SevenNet-l3i5 (machine-learned potential) gives Br4Cs2InNa [P2/m] a V/N of 41.5 A^3/atom.
WC gives CaNiGe [P4/nmm] a V/N of 18.6 A^3/atom.
GGA-PBEsol gives AlAs6Ga3In2 [Pmm2] a V/N of 24.4 A^3/atom.
GGA-PBEsol gives BaClPSr [R3m] a V/N of 31.4 A^3/atom.
HSE06+D3(BJ) gives Sn3Se4Te2 [P-3m1] a V/N of 26.3 A^3/atom.
optB88-vdW predicts that InPd3 [Pm-3m] has a V/N of 16.6 A^3/atom.
optB88-vdW gives K3ClBr2 [P-3m1] (at 0.5 GPa) a V/N of 33.1 A^3/atom.
BLYP gives HfNbRh6 [P4/mmm] a V/N of 15.8 A^3/atom.
GAM predicts that GaBP2 [Cm] has a V/N of 15.8 A^3/atom.
GGA-PBEsol gives NaTe [Pbam] a V/N of 27.7 A^3/atom.
HISS gives C4MoNbTi2 [P4mm] a V/N of 10.2 A^3/atom.
PET-OMat-S (machine-learned potential) predicts that Al3SnCu2 [Fmm2] has a V/N of 16.4 A^3/atom.